Compound & Space group & System & Functional & Remark & Result \\
\hline
MgZnO2 & C2/m & +1% uniaxial strain along [010] & rigid-ion Morse (force field) & - & E$_{strained}$ − E$_{unstrained}$ 0.762 meV/atom; σ (uniaxial, tension positive) 2.620 GPa \\
Hg$_{6}$SSe$_{5}$ & Cm, monoclinic & - & PBE & doubtful & enthalpy of formation -0.23 eV atom⁻¹ \\
Ge2InGaTe5 & P3m1 & +1.5% biaxial strain in the (0001) plane & rev-vdW-DF2 & - & unit-cell parameter a 4.258 angstrom; c-axis lattice parameter 16.40 angstrom; density ρ 6.240 g/cc; average nearest-neighbor distance ⟨d$_{NN}$⟩ 2.905 angstrom; shortest Ga–neighbor distance in the first coordination shell 2.783 angstrom; first-shell Ga bond distance (max.) 2.783 angstrom \\
Sc4Al3N7 & R-3m & +1% biaxial strain in the (0001) plane & r2SCAN & - & electron effective mass 0.38 m₀ \\